Computed values

K2SnSb2Se6 [P-3]
functional: r²SCAN+rVV10 shifted to the HSE06 gap
long-wavelength limit of the optical refractive index n_∞: 2.73
ε_inf: 7.47
refractive index n (λ = 589 nm): 3.15
birefringence Δn at long wavelengths: 0.394
birefringence value (Δn) at λ = 589 nm: 0.763
absorption threshold for vertical transitions at α = 1 μm⁻¹: 1.68 eV

Fr2US3 [C2/m]
functional: r²SCAN+rVV10 shifted to the HSE06 gap
long-wavelength limit of the optical refractive index n_∞: 2.11
ε_inf: 4.43
refractive index n (λ = 589 nm): 2.21
birefringence Δn at long wavelengths: 0.105
birefringence value (Δn) at λ = 589 nm: 0.181
absorption threshold for vertical transitions at α = 1 μm⁻¹: 2.63 eV

Ba2GaSiP [P21/m]
functional: r²SCAN+rVV10 shifted to the HSE06 gap
long-wavelength limit of the optical refractive index n_∞: 3.79
ε_inf: 14.4
refractive index n (λ = 589 nm): 3.17
birefringence Δn at long wavelengths: 1.194
birefringence value (Δn) at λ = 589 nm: 0.738
absorption threshold for vertical transitions at α = 1 μm⁻¹: 0.78 eV

Cs2Ag2TiTe4 [C222]
functional: r²SCAN+rVV10 shifted to the HSE06 gap
long-wavelength limit of the optical refractive index n_∞: 2.54
ε_inf: 6.46
refractive index n (λ = 589 nm): 3.05
birefringence Δn at long wavelengths: 0.046
birefringence value (Δn) at λ = 589 nm: 0.137
absorption threshold for vertical transitions at α = 1 μm⁻¹: 2.17 eV

Tl2ZnBr3Cl [P21/m]
functional: r²SCAN shifted to the HSE06 gap + SOC
long-wavelength limit of the optical refractive index n_∞: 2.07
ε_inf: 4.27
refractive index n (λ = 589 nm): 2.15
birefringence Δn at long wavelengths: 0.090
birefringence value (Δn) at λ = 589 nm: 0.105
Abbe number (ν_d): 17

SrRhOsO6 [P312]
functional: r²SCAN shifted to the HSE06 gap
long-wavelength limit of the optical refractive index n_∞: 3.10
ε_inf: 9.59
refractive index n (λ = 589 nm): 3.22
birefringence Δn at long wavelengths: 1.084
birefringence value (Δn) at λ = 589 nm: 1.532
absorption threshold for vertical transitions at α = 1 μm⁻¹: 1.39 eV

MgNi(OH)2Cl2 [P3m1]
functional: r²SCAN+U+rVV10 shifted to the HSE06 gap
long-wavelength limit of the optical refractive index n_∞: 1.77
ε_inf: 3.13
refractive index n (λ = 589 nm): 1.79
birefringence Δn at long wavelengths: 0.001
birefringence value (Δn) at λ = 589 nm: 0.004
Abbe number (ν_d): 45

Ba2ZrS4 [P21/m]
functional: r²SCAN+rVV10 shifted to the HSE06 gap
long-wavelength limit of the optical refractive index n_∞: 2.23
ε_inf: 4.95
refractive index n (λ = 589 nm): 2.34
birefringence Δn at long wavelengths: 0.042
birefringence value (Δn) at λ = 589 nm: 0.044
Abbe number (ν_d): 14

Y3MnAlS7 [P63]
functional: r²SCAN shifted to the HSE06 gap
long-wavelength limit of the optical refractive index n_∞: 2.46
ε_inf: 6.05
refractive index n (λ = 589 nm): 2.59
birefringence Δn at long wavelengths: 0.039
birefringence value (Δn) at λ = 589 nm: 0.065
Abbe number (ν_d): 13

Rb2VCl4F [P4/mmm]
functional: r²SCAN+U+rVV10 shifted to the HSE06 gap
long-wavelength limit of the optical refractive index n_∞: 1.63
ε_inf: 2.67
refractive index n (λ = 589 nm): 1.66
birefringence Δn at long wavelengths: 0.091
birefringence value (Δn) at λ = 589 nm: 0.102
Abbe number (ν_d): 36

CsNCl [P21/c]
functional: r²SCAN+rVV10 shifted to the HSE06 gap
long-wavelength limit of the optical refractive index n_∞: 1.48
ε_inf: 2.18
refractive index n (λ = 589 nm): 1.49
birefringence Δn at long wavelengths: 0.045
birefringence value (Δn) at λ = 589 nm: 0.046
Abbe number (ν_d): 53

Ba2ZnPuS5 [Cmc21]
functional: r²SCAN+rVV10 shifted to the HSE06 gap
long-wavelength limit of the optical refractive index n_∞: 2.45
ε_inf: 5.98
refractive index n (λ = 589 nm): 2.56
birefringence Δn at long wavelengths: 0.201
birefringence value (Δn) at λ = 589 nm: 0.243
absorption threshold for vertical transitions at α = 1 μm⁻¹: 1.70 eV

Mn(BH4)2 [I41/acd]
functional: r²SCAN shifted to the HSE06 gap
long-wavelength limit of the optical refractive index n_∞: 1.71
ε_inf: 2.94
refractive index n (λ = 589 nm): 1.74
birefringence Δn at long wavelengths: 0.021
birefringence value (Δn) at λ = 589 nm: 0.023
Abbe number (ν_d): 40

ordered Cs1.5K0.5AgSb [Pm]
functional: r²SCAN+rVV10 shifted to the HSE06 gap
long-wavelength limit of the optical refractive index n_∞: 2.61
ε_inf: 6.81
refractive index n (λ = 589 nm): 3.30
birefringence Δn at long wavelengths: 0.364
birefringence value (Δn) at λ = 589 nm: 0.786
absorption threshold for vertical transitions at α = 1 μm⁻¹: 1.87 eV

PbGe(PO4)2 [C2/m]
functional: r²SCAN shifted to the HSE06 gap
long-wavelength limit of the optical refractive index n_∞: 1.78
ε_inf: 3.15
refractive index n (λ = 589 nm): 1.80
birefringence Δn at long wavelengths: 0.047
birefringence value (Δn) at λ = 589 nm: 0.048
Abbe number (ν_d): 52

RbK3(O2)4 [I4/mmm]
functional: r²SCAN shifted to the HSE06 gap
long-wavelength limit of the optical refractive index n_∞: 1.51
ε_inf: 2.27
refractive index n (λ = 589 nm): 1.59
birefringence Δn at long wavelengths: 0.121
birefringence value (Δn) at λ = 589 nm: 0.026
absorption threshold for vertical transitions at α = 1 μm⁻¹: 2.47 eV